[rVV10] NbWS₃Te in Pm, #6, neutral Te on the W site, 36 atoms per supercell: density of states within about 0.4 eV of the Fermi level = 0.456 states/eV per atom
[r2SCAN+SOC] LaCu₂GaGe in I4mm, #107, neutral Cu vacancy, 25 atoms per supercell: density of states within about 0.4 eV of the Fermi level = 0.401 states/eV per atom
[LDA] NbVInC in P3̄m1, #164: density of states within about 0.4 eV of the Fermi level = 0.607 states/eV per atom
[HSE06] NiAs-type AlP in P63/mmc, Ir substituting for Al, 4.17% Ir: density of states within about 0.4 eV of the Fermi level = 0.093 states/eV per atom
[PBEsol] TaMoSi₂C₄ in P3m1, #156, Ta-site Sb, 1 of 4 replaced: density of states within about 0.4 eV of the Fermi level = 0.344 states/eV per atom
[MGGAC] MoW₂O₈ in Amm2, #38: density of states within about 0.4 eV of the Fermi level = 0.272 states/eV per atom
[r2SCAN] CaRh₂B₂ in Fddd, #70, neutral Ca vacancy, 30 atoms per supercell: density of states within about 0.4 eV of the Fermi level = 0.205 states/eV per atom
[HSE12s] Ag₂SnGeTe₄ in Fmm2, #42, neutral Sn vacancy, 32 atoms per supercell: density of states within about 0.4 eV of the Fermi level = 0.328 states/eV per atom